the aqueous conversion of [Hg(NH3)2(H2O)3]²⁺ (trigonal bipyramidal, singlet) to [Hg(NH3)2]²⁺ (linear, singlet), balanced by liquid water by LC-ωPBE-D3(BJ)/SMD//B3LYP-D4 with no outer waters (remark: not checked against measurements) => standard Gibbs energy change (ΔG°, 25 °C) -11.3 kJ mol⁻¹
the aqueous conversion of [Nb(O2)3(H2O)]⁻ (roughly capped octahedral, singlet, ligand bound by 6 O) to [Nb(HO2)(O2)2(OH)]⁻ (pentagonal pyramidal, singlet, ligand bound by 5 O, protonated at O), balanced by liquid water; ligand, in any protonation state: peroxide by PBE0-D3(BJ)/SMD//B3LYP-D4 with no outer waters (remark: not checked against measurements) => standard Gibbs energy change (ΔG°, 25 °C) 14.9 kJ mol⁻¹
aqueous conversion of [Co(C4H13N3)(H2O)3]²⁺ (octahedral, quartet, ligand bound by 3 amine N) to [Co(C4H13N3)(H2O)3]²⁺ (octahedral, doublet, ligand bound by 3 amine N), ligand, in any protonation state: diethylenetriamine by r2SCAN-D4/SMD//B3LYP-D4 with no outer waters (remark: not checked against measurements) => standard Gibbs energy change (ΔG°, 25 °C) 8.6 kJ mol⁻¹
the aqueous conversion of [Ru(NH3)(OH)4(H2O)] (octahedral, triplet) to [Ru(NH3)(OH)4(H2O)] (octahedral, singlet) by PBE0-D3(BJ)/SMD//B3LYP-D4 with no outer waters (remark: not checked against measurements) => standard Gibbs energy change (ΔG°, 25 °C) 29.2 kJ mol⁻¹
aqueous conversion of [Zr(C3H4O3)(OH)2(H2O)3] (distorted pentagonal bipyramidal, singlet, ligand bound by 1 alcohol O and 1 carboxyl O) to [Zr(C3H5O3)(OH)3(H2O)] (octahedral, singlet, ligand bound by 1 alcohol OH and 1 carboxyl O, protonated at coordinated alcohol O), balanced by liquid water; ligand, in any protonation state: L-lactate by ωB97M-V/SMD//B3LYP-D4 with no outer waters (remark: not checked against measurements) => standard Gibbs energy change (ΔG°, 25 °C) -12.9 kJ mol⁻¹
aqueous conversion of [Al(HSO3)(OH)(H2O)4]⁺ (octahedral, singlet, ligand bound by 1 O, protonated at O) to [Al(SO3)(H2O)5]⁺ (octahedral, singlet, ligand bound by 1 O), balanced by liquid water; ligand, in any protonation state: sulfite by PBE0-D3(BJ)/SMD//B3LYP-D4 with no outer waters (remark: not checked against measurements) => standard Gibbs energy change (ΔG°, 25 °C) -1.0 kJ mol⁻¹
aqueous conversion of [Zn(C2H4NO2)2(H2O)2] (octahedral, singlet, ligand bound by 2 amine N and 2 carboxyl O) to [Zn(C2H4NO2)2(H2O)] (trigonal bipyramidal, singlet, ligand bound by 2 amine N and 2 carboxyl O), balanced by liquid water; ligand, in any protonation state: glycinate by PBE0-D3(BJ)/SMD//B3LYP-D4 with no outer waters (remark: not checked against measurements) => standard Gibbs energy change (ΔG°, 25 °C) -6.6 kJ mol⁻¹
aqueous conversion of [Mn(HO2)3(H2O)3]⁻ (distorted octahedral, sextet, ligand bound by 2 O and 1 OH, protonated at O ×2 and coordinated O) to [Mn(HO2)3(H2O)2]⁻ (trigonal bipyramidal, sextet, ligand bound by 3 O, protonated at O ×3), balanced by liquid water; ligand, in any protonation state: peroxide by PBE0-D3(BJ)/SMD//B3LYP-D4 with no outer waters (remark: not checked against measurements) => standard Gibbs energy change (ΔG°, 25 °C) -10.6 kJ mol⁻¹
the aqueous conversion of [Ru(NO3)(H2O)5]⁺ (octahedral, singlet, ligand bound by 1 O) to [Ru(NO3)(H2O)4]⁺ (octahedral, singlet, ligand bound by 2 O), balanced by liquid water; ligand, in any protonation state: nitrate by PBE0-D3(BJ)/SMD//B3LYP-D4 with no outer waters (remark: not checked against measurements) => standard Gibbs energy change (ΔG°, 25 °C) 16.4 kJ mol⁻¹
the aqueous conversion of [In(C3H5NO2S)(H2O)4]⁺ (distorted octahedral, singlet, ligand bound by 1 amine N and 1 thiol S) to [In(C3H5NO2S)(H2O)3]⁺ (octahedral, singlet, ligand bound by 1 amine N, 1 carboxyl O and 1 thiol S), balanced by liquid water; ligand, in any protonation state: L-cysteinate by ωB97M-V/SMD//B3LYP-D4 with no outer waters (remark: not checked against measurements) => standard Gibbs energy change (ΔG°, 25 °C) -13.2 kJ mol⁻¹
the aqueous conversion of [Mg(C6H5O7)(H2O)3]⁻ (octahedral, singlet, ligand bound by 1 alcohol OH and 2 carboxyl O, protonated at coordinated alcohol O) to [Mg(C6H5O7)(H2O)4]⁻ (octahedral, singlet, ligand bound by 1 alcohol OH and 1 carboxyl O, protonated at coordinated alcohol O), balanced by liquid water; ligand, in any protonation state: citrate by LC-ωPBE-D3(BJ)/SMD//B3LYP-D4 with no outer waters (remark: not checked against measurements) => standard Gibbs energy change (ΔG°, 25 °C) 27.4 kJ mol⁻¹
aqueous conversion of [Cu(C4H4NO2)(H2O)4]⁺ (square pyramidal, doublet, ligand bound by 1 amide N) to [Cu(C4H4NO2)(H2O)3]⁺ (square planar, doublet, ligand bound by 1 amide N), balanced by liquid water; ligand, in any protonation state: succinimidate by r2SCAN-D4/SMD//B3LYP-D4 with no outer waters (remark: not checked against measurements) => standard Gibbs energy change (ΔG°, 25 °C) 10.5 kJ mol⁻¹